Within PBEsol on HSE06 geometries, N on O's site next to Y on Hf's site in monoclinic HfO2 (space group P21/c) (charge -1, spin 1/2, on the O site with 4 Hf at a mean 2.20 Å, about C1 symmetry, nucleus: Hf with 6 O at 2.04 to 2.30 Å and 1 N at 2.15 Å, 2.15 Å from the atom with the most spin) (remark: this charge is never the stable one; the isotropic part lacks core polarization) is found to have an isotropic ¹⁷⁷Hf hyperfine coupling a of -14.8 MHz and an axial ¹⁷⁷Hf hyperfine coupling b (A∥ = a + 2b) of 0.82 MHz.